Simulation summary

TiWAlC (titanium tungsten aluminum carbide) (P-3m1, no. 164) was studied in WC, where its density of states within about 0.4 eV of the Fermi level equals 0.369 states/eV per atom.

A two-dimensional (2D) nanosheet of WSSe was studied in PBE (remark: doubtful), where its ionization energy equals 5.04 eV.

Within PET-OMat-S (machine-learned potential), BAlAs2 (P3m1, no. 156) is found to have an energy of formation of 0.00 eV/atom.

Within HSE06@PBE, wurtzite ZnS (P63mc) (+2.25% uniaxial strain along [0001], other dimensions held) is found to have a calculated band gap of 3.27 eV. As measured, unstrained ZnS (2H, P63mc) has a band gap of 3.91 eV (2 K, gap at Gamma).